Simulation summary

crystal; space group; system; method; remark; result
anti-Ruddlesden–Popper Ca₄Bi₂O(100) slab; -; 11.8-Å-thick slab; DFT-r2SCAN; -; vacuum work function 3.2 eV
pyrite platinum diphosphide; -; neutral Pt-site vacancy, 24-atom host supercell, Pt-rich regime; PW91; doubtful: it includes the strain energy of another functional's geometry; defect formation energy 5.9 eV
MgZrTiO₅; Amm2; N incorporated on the O sublattice (next to 2 Mg and 2 Ti), x_N = 10%; PBE0; -; "calculated gap between the highest occupied and lowest unoccupied levels 2.784 eV; total spin magnetic moment of the cell 1 Bohr magnetons; maximum atom-resolved spin moment 0.556 Bohr magnetons"
Si₃GeSn₂(100) slab; I4̄m2; 4.1 Å slab, dangling bonds saturated with H; DFT-PBEsol; -; "film thickness t between the outermost non-hydrogen atom centers 2.263 Å; minimum interatomic distance excluding H atoms 2.386 Å"
SnSiGe2; P-4m2; neutral Si vacancy, 32-atom cell, from the pure elements; DFT (LDA); -; defect formation energy 2.2 eV
ScVBr6; P-31m; -; DFT-r2SCAN; doubtful; "density of electronic states g(E) within roughly 0.4 eV on either side of the Fermi level 0.385 states/eV per atom; spin polarisation near the Fermi level 99.72 %"
InAlO₃(112̄0) slab; R3m; 6.5-Å-thick slab; DFT-r2SCAN; -; ionization potential (IP) 6.7 eV
ScGaAlN₃; P3m1; -; DFT-PBE; -; "isotropic shear modulus μ (Hill approximation) 74.36 GPa; aggregate Young's modulus Y (VRH) 193.3 GPa; elastic stiffness constant C11 277.6 GPa; elastic stiffness constant C12 105.1 GPa"
Al₂GaAs₃(112̄0) slab; P3m1; 6.0-Å-thick slab; DFT-PBE; doubtful: it includes the strain energy of another functional's geometry; surface formation energy 0.7 J m⁻²
Ga8Te3Se3S2; Pm; neutral Te vacancy (site 2 of 3), 32-atom cell; PBE+D3(BJ); -; "average outward breathing displacement of the defect's nearest neighbours -0.108 Å; displacement d_max of the most displaced host atom 0.689 Å"
Si₅C₃; Pm; As incorporated on the Si sublattice (site 4 of 5), 1 out of 20; DFT-r2SCAN; -; energy of substitution 0.8 eV
Si₂AsP₃O₁₄; P1; -; DFT-PBEsol; -; calculated energy gap 3.8 eV